AlN(000-1) surface with hydrogen adatoms, reaction Mg(C5H5)2(g) + H* → MgC5H5* + C5H6(g) (exchange with a surface group; the molecule's C atom bonds to the surface group's H atom, and the rest of the molecule stays on the surface) at a surface N atom, three out of four top-layer atoms carry H, 1.00 nm² simulation cell by HSE06-D3(BJ)//r2SCAN+rVV10 (remark: not checked against measurements; crowded by its periodic images; includes a rearrangement after desorption) => Ea,overall incl. desorption (largest energy increase from any state to a later one) 1.57 eV
the product complex of the gas-phase abstraction TaBr5 + SiCl3 → TaBr4 + SiBrCl3, doublet by ωB97X-D3(BJ) => distance between the Ta and Br atoms whose bond is broken in the reaction 2.89 angstrom, MBO of the Ta–Br bond that breaks in the reaction 0.28, Si–Br distance (bond formed in the reaction) 2.21 angstrom, Mayer bond order of the Si–Br bond formed in the reaction 1.11